Simulation summary

compound & symmetry & system & functional & remark & result \\
\hline
TaWMo2Se8 & Cm & neutral Mo-on-Se antisite (site 8 of 8), 24-atom cell, from the pure elements & DFT-r2SCAN & doubtful: it includes the strain energy of another functional's geometry & E_f 3.9 eV \\
Mn3Fe4 & I4/mmm, No. 139 & - & MEAM (force field) & - & compression modulus 151 GPa \\